Simulation summary

Within ωB97X-D3(BJ), the pre-reaction complex of the gas-phase protolysis WCl3F2 + HF → WCl2F3 + HCl (spin doublet) is found to have an entropy at 298 K and 1 bar relative to the separated reactants of -130.7 J/(mol K), a total Hirshfeld charge on the first reactant's atoms of -0.15 e and a net spin population on the first reactant's atoms of 0.99. Within ωB97X-D3(BJ), the product complex for the gas-phase ligand-exchange reaction Ti(CH3)2Cl2 + Al(CH3)3 → Ti(CH3)3Cl + Al(CH3)2Cl (2S+1 = 1) is found to have an entropy at 298 K and 1 bar relative to the separated reactants of -166.9 J/(mol K), a Cl-Al distance (additional bond between the two reactants) of 2.29 Å, a Cl-Al Mayer bond order (additional bond between the two reactants) of 0.60 and a total Hirshfeld charge on the first reactant's atoms of 0.04 e. Within ωB97X-D3(BJ), the product complex of the gas-phase abstraction Ru(CH2CHCHCH2)(PhEt) + O → Ru(cyclo[C(CHCH3)CHCHCHCHCH])(CH2CHCHCH2) + OH (triplet; PhEt: ethylbenzene) is found to have an entropy at 298 K and 1 bar relative to the separated reactants of -105.6 J/(mol K), a Ru-O distance (additional bond between the two reactants) of 1.93 Å, a Ru-O Mayer bond order (additional bond between the two reactants) of 0.85, a total Hirshfeld charge on the first reactant's atoms of 0.42 e and a net spin population on the first reactant's atoms of 1.79. the product complex of the gas-phase ligand exchange Pt(CH3)2(cod) + Al(C2H5)3 → Pt(C2H5)(CH3)(cod) + Al(C2H5)2(CH3) (singlet; cod: 1,5-cyclooctadiene) was studied in ωB97X-D3(BJ), where its entropy at 298 K and 1 bar relative to the separated reactants equals -204.2 J/(mol K), its Pt-Al distance (additional bond between the two reactants) equals 2.74 Å, its Pt-Al Mayer bond order (additional bond between the two reactants) equals 0.25 and its total Hirshfeld charge on the first reactant's atoms equals 0.21 e. Within ωB97X-D3(BJ), the pre-reaction complex of the gas-phase protolysis TiF4 + CH3SH → Ti(CH3S)F3 + HF (2S+1 = 1) is found to have an entropy at 298 K and 1 bar relative to the separated reactants of -135.7 J/(mol K) and a total Hirshfeld charge on the first reactant's atoms of -0.25 e. the product complex of the gas-phase protolysis Ti(N(CH3)2)2Cl2 + N2H4 → Ti(N(CH3)2)(NH2NH)Cl2 + HN(CH3)2 (2S+1 = 1) was studied in ωB97X-D3(BJ), where its entropy at 298 K and 1 bar relative to the separated reactants equals -196.5 J/(mol K) and its total Hirshfeld charge on the first reactant's atoms equals -0.16 e. the reactant complex of the gas-phase abstraction Ni(tmeda)Cl2 + OH → Ni(CH3N(CH2)CH2CH2N(CH3)CH3)Cl2 + H2O (doublet; tmeda: tetramethylethylenediamine) was studied in ωB97X-D3(BJ) (remark: spin-contaminated), where its entropy at 298 K and 1 bar relative to the separated reactants equals -176.5 J/(mol K), its Ni-O distance (additional bond between the two reactants) equals 1.81 Å, its Ni-O Mayer bond order (additional bond between the two reactants) equals 0.91, its total Hirshfeld charge on the first reactant's atoms equals 0.22 e and its net spin population on the first reactant's atoms equals 1.04. Within ωB97X-D3(BJ) (ωB97X-V for some structures), an intermediate species in the vapor-phase ligand exchange of MoCl4 with Al(C2H5)3 producing Mo(C2H5)Cl3 and Al(C2H5)2Cl (triplet state, old and new bonds both present) is found to have an entropy at 298 K and 1 bar relative to the separated reactants of -196.9 J/(mol K). an intermediate of the gas-phase insertion RuCl2(CO)3 + SiF2 → Ru(SiClF2)Cl(CO)3 (singlet, with both the old and the new bonds) was studied in ωB97X-D3(BJ), where its entropy at 298 K and 1 bar relative to the separated reactants equals -176.6 J/(mol K) and its total Hirshfeld charge on the first reactant's atoms equals -0.01 e. the reactant complex of the gas-phase abstraction Pt(MeCp)(CH3)3 + CF3 → Pt(MeCp)(CH2)(CH3)2 + CHF3 (spin doublet) was studied in ωB97X-D3(BJ), where its entropy at 298 K and 1 bar relative to the separated reactants equals -157.5 J/(mol K), its total Hirshfeld charge on the first reactant's atoms equals -0.03 e and its net spin population on the first reactant's atoms equals 0.06. the reactant complex of the gas-phase protolysis Cu(acac)2 + H2O2 → Cu(acac)(OOH) + Hacac (doublet; Hacac: acetylacetone (enol), acac: acetylacetonate) was studied in ωB97X-D3(BJ), where its entropy at 298 K and 1 bar relative to the separated reactants equals -153.8 J/(mol K), its total Hirshfeld charge on the first reactant's atoms equals 0.15 e and its net spin population on the first reactant's atoms equals 1.00. Within ωB97X-D3(BJ), the product complex for the gas-phase ligand-exchange reaction Ta(CH3)3Cl2 + Zn(C2H5)2 → Ta(C2H5)(CH3)2Cl2 + Zn(C2H5)(CH3) (2S+1 = 1) is found to have an entropy at 298 K and 1 bar relative to the separated reactants of -163.0 J/(mol K) and a total Hirshfeld charge on the first reactant's atoms of -0.10 e. Within ωB97X-D3(BJ), the product complex for the gas-phase ligand-exchange reaction RuH(O)F3 + BH3 → RuH2(O)F2 + BH2F (2S+1 = 1) (remark: a species has a lower, rearranged form) is found to have an entropy at 298 K and 1 bar relative to the separated reactants of -143.3 J/(mol K). the product complex of the gas-phase protolysis Cu(dmap)2 + HCOOH → Cu(HCOO)(dmap) + Hdmap (doublet; Hdmap: 1-dimethylamino-2-propanol, dmap: 1-dimethylamino-2-propoxide) was studied in ωB97X-D3(BJ), where its entropy at 298 K and 1 bar relative to the separated reactants equals -180.9 J/(mol K), its total Hirshfeld charge on the first reactant's atoms equals 0.32 e and its net spin population on the first reactant's atoms equals 0.95. the reactant complex of the gas-phase abstraction Ti(CH3CH(CH3)O)4 + OH → Ti(CH3CH(CH3)O)3(CH3C(CH3)O) + H2O (doublet) was studied in ωB97X-D3(BJ), where its entropy at 298 K and 1 bar relative to the separated reactants equals -124.6 J/(mol K), its total Hirshfeld charge on the first reactant's atoms equals 0.06 e and its net spin population on the first reactant's atoms equals 0.02. Within ωB97X-D3(BJ), the reactant complex of the gas-phase protolysis Sc(N(CH3)2)3 + HCOOH → Sc(N(CH3)2)2(HCOO) + HN(CH3)2 (singlet) is found to have an entropy at 298 K and 1 bar relative to the separated reactants of -147.0 J/(mol K) and a total Hirshfeld charge on the first reactant's atoms of -0.21 e.